ordered Zr4Al0.5In0.5 (space group P4/m, tetragonal) / LDA / cell volume per atom: 20.8 A^3/atom
Rb3SbF6 (space group R3, rhombohedral) / PBEsol / cell volume per atom: 20.9 A^3/atom
YFCl2 (space group C2/c, monoclinic) / PET-MAD-S 1.6 (machine-learned potential) / cell volume per atom: 20.5 A^3/atom
Nb2MoAu (space group Fm-3m, cubic) / MS2 / cell volume per atom: 17.1 A^3/atom